Simulation summary

We ran PBE0-D3(BJ) on the gas-phase reaction TiH(NMe2)3 → TiH(NMe2)2 + NMe2 (remark: not checked against measurements) and found that its bond dissociation enthalpy at 298 K is 326.4 kJ/mol and its ΔS$_{rxn}$ at 298 K and 1 bar is 202 J/(mol K).

We ran optB88-vdW//rev-vdW-DF2 on the reaction Cu(Me-amd)* + H* → Cu* + HMe-amd* on Cu(111) (HMe-amd: N,N'-dimethylacetamidine, Me-amd: N,N'-dimethylacetamidinate) (remark: this method puts whole depositions too far uphill) and found that its reaction energy relative to isolated adsorbed species, without coadsorbate interactions is 0.02 eV.

When dissociation of adsorbed SiHOC(CH$_3$)(CHC(CH$_3$)(O)) into acac* and SiH* on Ir(111) (acac: acetylacetonate) is calculated with harmonic transition-state theory on RPBE//rev-vdW-DF2, the log10 k$_{fwd}$ (s⁻¹) at 200 °C is 6.3, the log10 k$_{fwd}$ (s⁻¹) at 300 °C is 7.4, the log10 k$_{fwd}$ (s⁻¹) at 400 °C is 8.2 and the log₁₀(k_−1/s⁻¹), reverse step, per site with θ = 1 for each reacting adsorbate, T = 300 °C is 8.6.

We ran optB88-vdW//r2SCAN+rVV10 on the reaction Hf(NMe2)4 → C8H23HfN4* + H* (by C-H scission; Hf(NMe2)4 = tetrakis(dimethylamido)hafnium) at a full inhibitor layer of thiophene (bound by thiophene → C4H4S*; 2.5 per nm²), less one molecule per cell, on bare Ru(0001) (1.57 nm² cell) (remark: not checked against measurements) and found that its transition-state level, with the zero of energy at the separated reactants is -0.82 eV, its E$_{TS}$ − E$_{IS}$, with the adsorbed state as initial state (IS) is 0.53 eV, its E$_{TS}$(inhibited) − E$_{TS}$(uninhibited), each at its best site is 1.91 eV and its reaction energy with the products still adsorbed, referenced to the separated reactants is -1.63 eV.

We ran r2SCAN+rVV10//rev-vdW-DF2 on BH$_2$Cl(ads) → BHCl(ads) + H(ads) on the Co(0001) surface (remark: not checked against measurements) and found that its reaction energy relative to isolated adsorbed species, without coadsorbate interactions is 0.09 eV.

When electron-impact ion-pair formation from gas-phase SeOCl$_2$ giving SeOCl⁺ and Cl⁻ is calculated with B2GP-PLYP-D3(BJ)//ωB97X-D3(BJ) (remark: not checked against measurements), the thermochemical threshold at 0 K is 8.08 eV.

When the etch step *NbOF2 + *F → NbOF3(g) (the Nb is an adatom, and takes F from the terrace) on Nb(110) with a terrace F density of 0.8 per nm² (1.23 nm² slab cell) is calculated with RPBE//r2SCAN+rVV10 (remark: not checked against measurements; its electronic state is in doubt; the saddle may be that of another motion), the activation energy barrier is 0.48 eV and the max_(i<j) (E$_j$ − E$_i$) along the reaction path, including desorption is 1.82 eV.

We ran r2SCAN ΔSCF on r2SCAN+rVV10 geometries on a surface O atom (bonded to H and 2 Ga; 0.2 Å below the adsorbate-free surface's top heavy atom) beside reacted acetylacetone (enol) (split into C5H7O2 (on Ga) and H (on O)) on clean β-Ga$_2$O$_3$(010) surface (surface coverage 0.73 nm⁻²) (remark: its lab check passed, but had no case like this; the surface is metastable, as it has a lower form; other products may be lower) and found that its oxygen 1s ionisation energy referred to the adsorbate-free surface's vacuum level after calibration against a single measured line is 538.01 eV, its ΔBE(O 1s) vs. the substrate peak is 1.66 eV, its initial-state contribution to the O 1s core-level shift relative to the substrate peak is 0.86 eV and its final-state term of ΔE$_B$(O 1s) relative to the substrate peak is 0.80 eV.

When a Ga dangling bond back-bonded to three N atoms near the interface of SiO$_2$ on the polar faces of GaN (0.7 Å into the GaN from interface 1, the Ga face, (0001), of GaN against SiO2, total charge 0, reaction: Ga• + H2 → Ga-H + H) is calculated with DFT (r2SCAN) (remark: one path at one site in one model; the released atom ends up bonded, not free; not checked against measurements), the relative energy of the initial state (zero: separated neutral dangling bond and H$_2$ gas molecule) is -0.01 eV, the relative energy of the transition state (zero: separated neutral dangling bond and H$_2$ gas molecule) is 0.80 eV, the E$_{FS}$ − E(DB⁰) − E(H$_2$, gas) is 0.58 eV and the reaction energy from isolated reactants to isolated products is 1.33 eV.

When a Ga atom (with a share of the trapped electrons; neighbours O at 1.85, 1.88 and 1.90 Å; nearest metal In at 2.62 Å; 1.63 Å from the defect) at an O vacancy (charge 0; the missing O was bonded to 1 In, 1 Ga and 1 Zn; nearest metals In at 1.6 Å, Ga at 1.6 Å, Zn at 2.7 Å, Zn at 3.1 Å and Ga at 3.4 Å) in InGaZnO$_4$ with an amorphous structure is calculated with HSE06 on r2SCAN geometries (remark: such values missed their lab check; a learned potential made the glass; the sign means little, as η is near 1), the ⁷¹Ga quadrupole coupling C_Q (eQV_zz/h) is 13.5 MHz and the η (EFG) is 0.98.

We ran DFT (r2SCAN) on a Ga atom (bonded to 4 O at 1.82 to 1.91 Å) in gallium zinc oxide (amorphous, 2 Ga per 1 Zn) (pristine structure from quench run 2) (remark: such values missed their lab check; a learned potential made the glass) and found that its ⁷¹Ga quadrupole coupling C_Q (eQV_zz/h) is 22.3 MHz and its η (EFG) is 0.04.

We ran r2SCAN ΔSCF on r2SCAN+rVV10 geometries on a C atom (in C12H34N4Zr; bonded to 3 H and N; one of 4 alike) of reacted Zr(NEtMe)4 (turned into C12H34N4Zr (with H2 from the slab, on O)) on OH-terminated amorphous SiO$_2$ (4.1 OH nm⁻²) (surface coverage 0.69 nm⁻²) (remark: not checked against measurements; one small patch, and a learned potential made the glass; the surface is metastable, as it has a lower form; other products may be lower) and found that its C 1s core-level shift (CLS) referenced to C bonded to 3 H and N in a free Zr(NMeEt)4 molecule is 0.60 eV, its initial-state part of the C 1s shift (relative to C bonded to 3 H and N in gaseous Zr(NEtMe)4) is 1.21 eV and its final-state (screening) part of the C 1s shift (relative to C bonded to 3 H and N in gaseous Zr(NEtMe)4) is -0.61 eV.

When the gas-phase reaction CH3CH(OH)CH2NCH2 → CH2CHCH2NCH2 + H2O is calculated with r2SCAN-D4//PBE0-D3(BJ) (remark: the same calculation in ωB97M-V missed its lab check on main-group barriers), the enthalpy of activation at 298 K for a single step is 253.7 kJ/mol.

We ran HSE06-D3(BJ)//r2SCAN+rVV10 on the reaction H* + H* → H2(g) (recombinative desorption) at neighbouring atoms of two dimers in one row (Si-H and Si-H) on H-covered Si(001)-2×1, with one Sn atom in the nearest like top site that isn't bonded to the site (2.36 nm² cell) (remark: r2SCAN+rVV10 missed its lab check on barriers) and found that its barrier height is 2.31 eV, its E$_a$,rev (from adsorbed products) is 0.05 eV and its ΔE‡_overall, largest rise from any state to a subsequent one, desorption step included is 2.33 eV.

When gaseous GaBr3(CO) (name: tribromo(carbonyl)gallium) is calculated with B2GP-PLYP-D3(BJ)//ωB97X-D3(BJ) (remark: not checked against measurements), the vertical ionization potential is 10.60 eV, the AIE is 9.92 eV, the EA_vert is 0.17 eV, the adiabatic electron affinity is 1.87 eV and the VDE (anion) is 2.95 eV.

We ran DD-r2SCAN on a complex of N substituting for O and H at an interstitial site in monoclinic HfO$_2$ (O site, CN = 4 (Hf), d$_{avg}$ = 2.20 Å, M = 1 μB (q = -1), 0 μB (q = -2), metastable at q = -1) (remark: one charge is never the lowest (negative U); the pair isn't bound at some charges; the host also self-traps holes; from an extrapolated curve; such barriers missed their lab check, and real ones can be far lower) and found that its classical thermal barrier for hole capture from the 1D configuration-coordinate model, starting charge state -2 is 0.72 eV.